{"formula": "Ru2Al3", "sg": "I4/mmm, tetragonal", "case": "tantalum-on-ruthenium substitution", "xc": "PBEsol on r2SCAN geometries", "remark": "not checked against measurements", "solution energy (against bulk Ta and bulk Ru) [eV]": 1.70}
{"formula": "RuTi", "sg": "Pm-3m, cubic", "case": "rhodium-on-titanium substitution, rich limits from the elemental reference phases or the onset of spontaneous vacancy formation, neglecting secondary compound phases", "xc": "PBEsol on r2SCAN geometries", "remark": "not checked against measurements", "solution energy (Ru-rich, Rh from bulk Rh) [eV]": 0.99, "solution energy (Ti-rich, Rh from bulk Rh) [eV]": 2.50}
{"formula": "Ni3Si", "sg": "Pm-3m, cubic", "case": "tin-on-silicon substitution", "xc": "optB86b-vdW on r2SCAN geometries", "remark": "not checked against measurements", "solution energy (against bulk Sn and bulk Si) [eV]": 1.48}
{"formula": "TiSi", "sg": "Pnma, orthorhombic", "case": "interstitial nickel atom", "xc": "optB86b-vdW on r2SCAN geometries", "remark": "not checked against measurements", "solution energy (against bulk Ni) [eV]": 1.35}
{"formula": "Ti3SiC2", "sg": "P63/mmc, hexagonal", "case": "niobium-on-silicon substitution", "xc": "optB86b-vdW on r2SCAN geometries", "remark": "not checked against measurements", "solution energy (against bulk Nb and bulk Si) [eV]": 1.65}
{"formula": "ZrC", "sg": "Fm-3m, cubic", "case": "silver-on-zirconium substitution, rich limits from the elemental reference phases or the onset of spontaneous vacancy formation, neglecting secondary compound phases", "xc": "r2SCAN", "remark": "not checked against measurements", "solution energy (Zr-rich, Ag from bulk Ag) [eV]": 6.55, "solution energy (C-rich, Ag from bulk Ag) [eV]": 5.41}
{"formula": "V2AlC", "sg": "P63/mmc, hexagonal", "case": "rhenium-on-vanadium substitution", "xc": "r2SCAN", "remark": "not checked against measurements", "solution energy (against bulk Re and bulk V) [eV]": 1.02}
{"formula": "NiSi", "sg": "Pnma, orthorhombic", "case": "V_Si–C complex, 5-fold Ni-coordinated C, relative to the defect-free host, chemical potentials of diamond and pure Si", "xc": "RPBE on rescaled r2SCAN geometries", "remark": "not checked against measurements", "solution energy (without zero-point energy) [eV]": 3.26}
{"formula": "NbAl3", "sg": "I4/mmm, tetragonal", "case": "gold-on-niobium substitution", "xc": "r2SCAN", "remark": "not checked against measurements", "solution energy (against bulk Au and bulk Nb) [eV]": 2.22}
{"formula": "Mo2C", "sg": "Pbcn", "case": "Zn on C's site", "xc": "r2SCAN", "remark": "not checked against measurements", "solution energy (against bulk Zn and diamond) [eV]": 4.80}
{"formula": "Ta2C", "sg": "P-3m1, trigonal", "case": "indium-on-carbon substitution", "xc": "PBEsol on r2SCAN geometries", "remark": "not checked against measurements", "solution energy (against bulk In and diamond) [eV]": 9.50}
{"formula": "an extra Ir atom in amorphous CaMgSi2O6", "case": "charge +1, Fermi level at mid-gap, mean over cells' lowest sites", "xc": "r2SCAN", "remark": "not checked against measurements; a learned potential made the glass", "solution energy (against bulk Ir) [eV]": 3.82, "solution energy (against a free Ir atom) [eV]": -3.28}
{"formula": "Ni2Si", "sg": "Pnma, orthorhombic", "case": "cobalt-on-silicon substitution, rich limits from the elemental reference phases or the onset of spontaneous vacancy formation, neglecting secondary compound phases", "xc": "optB86b-vdW on r2SCAN geometries", "remark": "not checked against measurements", "solution energy (Ni-rich, Co from bulk Co) [eV]": 0.35, "solution energy (Si-rich, Co from bulk Co) [eV]": 1.96}
{"formula": "HfC", "sg": "Fm-3m, cubic", "case": "titanium-on-hafnium substitution", "xc": "r2SCAN", "remark": "not checked against measurements", "solution energy (against bulk Ti and bulk Hf) [eV]": 0.59}
{"formula": "antimony interstitial in amorphous Mo2C", "case": "inserted into the largest voids, then relaxed, average over sites", "xc": "RPBE on r2SCAN geometries", "remark": "not checked against measurements; a learned potential made the glass", "solution energy (against bulk Sb) [eV]": 1.74}
{"formula": "Ti", "sg": "P63/mmc, hexagonal", "case": "calcium substitutional", "xc": "PBEsol on r2SCAN geometries", "remark": "not checked against measurements", "solution energy (against bulk Ca) [eV]": 1.98}